DFT (r2SCAN) predicts that the (010) surface of ZnTe [Pmmn] (13.2 Å film) has a specific surface energy of 0.2 J m-2. In experiments on ZnTe (F-43m), the surface energy is 0.56 J/m² ((110) face, fracture energy, fracture experiments).

DFT-PBEsol predicts that neutral interstitial Gd in gadolinium sesquichloride [C2/m] (30-atom supercell, Cl-rich conditions) has a formation energy of 6.2 eV.

DFT (r2SCAN) predicts that N substituting for Si (site 2 of 4) in SnSi2 [P2/m] (1 in 16) (remark: doubtful: the moment doesn't fit the electron count, so bands are partly filled on this k-mesh) has a total spin magnetic moment of the cell of 0.695 μB and a largest single-site spin moment (m_max) of 0.221 μB.

DFT (r2SCAN) predicts that the (110) surface of InAl5 [P4/mmm] (4.2 Å film) has a theoretical bandgap energy of 0.0 eV.